Relaxed structures from a DFT study of Si on As's site in InAl3As4 (P-43m)

They can include metastable forms and reference structures, such as a clean host or a free molecule. Learned potentials proposed many of the starting structures, and made any amorphous part.

A periodic cell (Al18As23In6Si, charge +3), relaxed in DD-RSH-CAM with forces of up to 0.12 eV/Å left:
48
Lattice="-5.7807 -5.7807 5.7807 -5.7807 5.7807 5.7807 -5.7807 0 -11.5614" pbc="T T T"
As -7.35 -1.53 -9.981
As -10.055 -1.576 -7.211
As -7.442 1.446 -7.192
In -5.65 0.15 -5.854
Al -8.792 2.871 -5.733
Al -8.551 -2.768 -5.639
As -7.094 -1.331 -4.343
As -10.129 1.479 -4.261
Si -9.502 -3.671 -3.437
Al -8.577 0.071 -2.995
Al -2.913 0.013 -2.897
Al -11.62 2.831 -2.878
Al -5.772 2.875 -2.902
Al -11.867 -2.894 -2.732
As -7.448 -4.156 -1.763
As -9.927 -1.609 -1.718
As -4.265 -1.536 -1.541
As -13.17 1.517 -1.489
As -7.263 1.506 -1.522
As -10.139 4.157 -1.438
In -11.641 -0.019 -0.092
Al -8.631 -2.846 0.019
In -5.754 -0.009 -0.045
Al -8.655 2.824 -0.005
As -13.069 -1.556 1.439
As -10.044 1.396 1.42
As -9.989 -4.2 1.499
As -7.238 -1.49 1.49
As -4.307 1.494 1.511
As -7.349 4.276 1.491
Al -11.485 2.926 2.74
Al -5.776 -2.881 2.9
Al -8.646 -0.015 2.869
Al -2.99 -0.03 2.921
Al -5.817 2.884 2.868
Al -14.392 -0.325 3.061
As -10.053 -1.51 4.221
As -7.333 -4.206 4.27
As -7.305 1.503 4.262
In -6.052 5.573 5.59
Al -8.735 -2.882 5.815
In -11.561 -0.102 5.771
In -5.8 -0.011 5.751
Al -8.685 2.874 5.761
As -10.131 1.522 7.231
As -7.32 -1.489 7.277
Al -8.74 0.031 8.636
As -10.055 -1.499 10.04

A periodic cell (Al18As23In6Si, charge +2, net moment 3 μB), relaxed in DD-RSH-CAM with forces of up to 0.11 eV/Å left:
48
Lattice="-5.7807 -5.7807 5.7807 -5.7807 5.7807 5.7807 -5.7807 0 -11.5614" pbc="T T T"
As -7.286 -1.491 -10.036
As -7.317 1.482 -7.264
Al -8.615 -2.84 -5.881
In -5.77 -0.005 -5.798
Al -8.689 2.888 -5.768
As -7.3 -1.528 -4.25
As -10.063 1.496 -4.287
Si -9.972 -4.205 -4.182
Al -11.671 -2.847 -2.851
Al -8.671 0.018 -2.895
Al -2.88 -0.022 -2.883
Al -11.538 2.891 -2.913
Al -5.77 2.865 -2.881
As -7.285 -4.252 -1.514
As -15.82 -1.485 -1.496
As -10.023 -1.539 -1.534
As -4.271 -1.505 -1.507
As -13.048 1.493 -1.537
As -7.282 1.501 -1.508
As -10.061 4.256 -1.498
Al -8.674 -2.907 0.018
In -11.572 -0.013 -0.017
In -5.78 -0.006 -0.001
Al -8.646 2.879 0.001
As -10.051 -4.298 1.522
As -13.037 -1.537 1.486
As -7.293 -1.505 1.494
As -10.034 1.488 1.486
As -4.29 1.526 1.511
As -7.287 4.285 1.498
Al -5.797 -2.886 2.868
Al -14.372 -0.084 2.937
Al -8.664 -0.014 2.884
Al -2.913 0.013 2.876
Al -11.532 2.873 2.878
Al -5.803 2.906 2.898
As -7.294 -4.251 4.276
As -10.056 -1.509 4.254
As -4.303 -1.502 4.253
As -7.292 1.504 4.266
In -5.785 -5.75 5.785
Al -8.7 -2.886 5.778
In -11.538 -0.028 5.781
In -5.79 0.007 5.77
Al -8.654 2.899 5.76
As -7.316 -1.487 7.261
As -10.061 1.537 7.268
Al -8.694 0.02 8.648
